MoCrS2Se2 (P3m1), -2.4% biaxial strain in the (0001) plane by HSE03 => theoretical lowest direct band-gap energy E_dir 1.129 eV
PbZnSSe (Pmm2) by LDA => theoretical lowest direct band-gap energy E_dir 1.287 eV
cubic GaN by PBE+D2 => theoretical lowest direct band-gap energy E_dir 1.581 eV [observed: band gap 3.28 eV (zinc blende, direct)]
Cs2TlBiBr6 (Fm-3m), -2.4% biaxial strain in the (001) plane, other dimensions held by HSE06@PBE => theoretical lowest direct band-gap energy E_dir 1.877 eV
ScN (P63/mmc) by HSE06 => theoretical lowest direct band-gap energy E_dir 1.066 eV [observed: ScN (rock-salt, Fm-3m): smallest direct gap 2.1 eV]
Ba3ZrHf2O9 (P-3m1) by PBEsol => theoretical lowest direct band-gap energy E_dir 3.543 eV
In3Ga2P5 (I-4m2) by HSE03 => theoretical lowest direct band-gap energy E_dir 1.376 eV
rhombohedral MoS2, ε_[11-20] = +1.6%, uniaxial by non-SCC DFTB+LJ (tight binding) => theoretical lowest direct band-gap energy E_dir 2.018 eV
KLiTa2O6 (R3), +2% uniaxial strain along [0001] by HSE06@PBE => theoretical lowest direct band-gap energy E_dir 4.667 eV
wurtzite-stannite Cu2CdGeS4 by PBE0 => theoretical lowest direct band-gap energy E_dir 2.449 eV [observed: band gap 2.05 eV (orthorhombic)]
GeSi3 (Pmn21) by HSE06@PBE => theoretical lowest direct band-gap energy E_dir 1.204 eV
Zn3InGaO6 (R3m) by BLYP => theoretical lowest direct band-gap energy E_dir 1.070 eV